First-principles data

an interstitial O$_2$ molecule in 2:1:1 amorphous In-Ga-Zn oxide (ratio In:Ga:Zn) (site bordering a void, molecular O$_2$ with S = 1 for q = 0, O–Zn bond length 2.43 Å, other O without metal bonds) was studied in HSE06 (remark: a learned potential made the glass; not checked against measurements, and a related check on crystals missed; one site in one model), where its correlation energy U equals -0.72 eV.
Within HSE06, O interstitial in amorphous In-Ga-Zn-O (In:Ga:Zn = 5:1:6) (at a site where it rests at charge 0 as a peroxide ion, with O bonded to In at 2.24 Å, In at 2.31 Å, Zn at 2.42 Å, and O bonded to In at 2.20 Å, In at 2.31 Å, In at 2.35 Å) (remark: a learned potential made the glass; not checked against measurements, and a related check on crystals missed; a single hole may be bound too weakly; one site in one model) is found to have a correlation energy U of -1.23 eV.
O interstitial in amorphous InGaZnO$_4$ (at a site where it rests at charge 0 as a peroxide ion, with O bonded to In at 2.24 Å, In at 2.25 Å, In at 2.30 Å, and O bonded to Ga at 2.09 Å, Ga at 2.32 Å) was studied in HISS (remark: a learned potential made the glass; not checked against measurements, and a related check on crystals missed; a single hole may be bound too weakly; one site in one model), where its correlation energy U equals 0.07 eV.
Within r²SCAN, interstitial molecular O$_2$ in amorphous indium gallium oxide (In:Ga = 3:1) (site bordering a void, molecular O$_2$ with S = 1 for q = 0, O–In bond length 2.64 Å, other O without metal bonds) (remark: a learned potential made the glass; not checked against measurements, and a related check on crystals missed; one site in one model) is found to have a correlation energy U of 0.18 eV.
Within HSE06, a missing C atom near the interface of SiO$_2$ on the polar faces of 4H-SiC (SiO$_2$ on C-face 4H-SiC(000$\bar{1}$), interface 2, 5.8 Å deep in the 4H-SiC, site with 4 Si neighbours) (remark: one site in one model; this method missed its lab check) is found to have an effective correlation energy U for defect charge q = +1 of 0.09 eV, an effective correlation energy U for defect charge q = 0 of 1.05 eV and an effective correlation energy U for defect charge q = -1 of -0.07 eV.
a peroxide center from intrinsic hole trapping (q = +2) in amorphous indium-gallium-zinc oxide with a metal atom ratio of 10:1:1 (on atoms at most a few Å from an O site at the VB maximum, starting In–O bond distances 2.04/2.06/2.11 Å) was studied in HISS (remark: a learned potential made the glass; not checked against measurements, and a related check on crystals missed; a single hole may be bound too weakly; one site in one model), where its correlation energy U equals -1.04 eV.
N on O's site in amorphous Ga-Zn oxide (Ga:Zn = 1:2) (at an O site originally bonded to Ga at 1.86 Å, Ga at 1.87 Å, Zn at 2.00 Å) was studied in r²SCAN (remark: a learned potential made the glass; not checked against measurements, and a related check on crystals missed; a single hole may be bound too weakly; one site in one model), where its correlation energy U equals 0.23 eV.
Within DD-PBE0, O interstitial in amorphous In-Ga-O (In:Ga = 1:5) (site hosting a peroxo group at defect charge 0, one O having Ga neighbors at 1.95 and 1.98 Å, its partner Ga at 1.92 Å and In at 2.58 Å) (remark: a learned potential made the glass; not checked against measurements, and a related check on crystals missed; a single hole may be bound too weakly; one site in one model) is found to have a correlation energy U of -0.36 eV.
substitutional N at the O site in a-InGaZnO with In:Ga:Zn = 2:1:2 (O site with Ga–O = 1.80 Å, Zn–O = 1.96 Å and In–O = 2.10 Å before defect formation) was studied in r²SCAN (remark: a learned potential made the glass; not checked against measurements, and a related check on crystals missed; a single hole may be bound too weakly; one site in one model), where its correlation energy U equals 0.88 eV.
the N dopant at the O site of amorphous In-Zn-O with cation ratio In:Zn = 1:3 (on a fourfold-coordinated O site with Zn (1.92, 2.15 Å) and In (2.17, 2.43 Å) neighbors in the defect-free host) was studied in DD-PBE0 (remark: a learned potential made the glass; not checked against measurements, and a related check on crystals missed; a single hole may be bound too weakly; one site in one model; includes a lasting rearrangement of the glass), where its correlation energy U equals -0.41 eV.
interstitial H near the interface of SiO2 on Si(111) (0.1 Å into the amorphous SiO2 from interface 2, bonded to 2 Si at charge +1, bonded to 1 Si at charge -1) was studied in r²SCAN (remark: one site in one model; the same calculation in HSE06 missed its lab check), where its effective correlation energy U for defect charge q = 0 equals -0.04 eV.
O interstitial in amorphous In-Zn-O (In:Zn = 1:5) (site that forms a peroxide in charge state 0, with one O bonded to Zn at 2.05 Å and In at 2.39 Å and the other to Zn at 2.03 and 2.22 Å) was studied in r²SCAN (remark: a learned potential made the glass; not checked against measurements, and a related check on crystals missed; a single hole may be bound too weakly; one site in one model), where its correlation energy U equals -0.69 eV.
Within HSE06, an interstitial O$_2$ molecule in 1:1:2 amorphous In-Ga-Zn oxide (ratio In:Ga:Zn) (site bordering a void, geometry at charge 0: spin-triplet O$_2$, both O atoms without metal bonds) (remark: a learned potential made the glass; not checked against measurements, and a related check on crystals missed; one site in one model) is found to have a correlation energy U of 0.50 eV.
Within r²SCAN, an interstitial O$_2$ molecule in 1:4:1 amorphous In-Ga-Zn oxide (ratio In:Ga:Zn) (site bordering a void, geometry at charge 0: spin-triplet O$_2$, both O atoms without metal bonds) (remark: a learned potential made the glass; not checked against measurements, and a related check on crystals missed; one site in one model) is found to have a correlation energy U of -0.82 eV.
missing O atom near the interface of amorphous HfO$_2$ with amorphous InGaZn$_4$O$_7$ (0.9 Å deep in the a-InGaZn$_4$O$_7$ layer measured from interface 2, bonded to 1 Hf, 1 In and 2 Zn) was studied in r²SCAN (remark: one site in one model; a nearby site is lower; a lower state of another sort isn't counted; not converged with the cell's size; a lower structure may be missing; the same calculation in HSE06 missed its lab check), where its effective correlation energy U for defect charge q = +1 equals 0.31 eV.
Within HISS, missing O atom near the interface of an Al$_2$O$_3$ film on Al$_{0.25}$Ga$_{0.75}$N(0001) (Al$_{0.25}$Ga$_{0.75}$N(0001)/a-Al$_2$O$_3$, Ga face, interface 1, 4.8 Å into a-Al$_2$O$_3$, site coordinated by 3 Al) (remark: one site in one model; a nearby site is lower; a lower state of another sort isn't counted; not converged with the cell's size; a lower structure may be missing; the same calculation in HSE06 missed its lab check) is found to have an effective correlation energy U for defect charge q = +1 of 0.19 eV.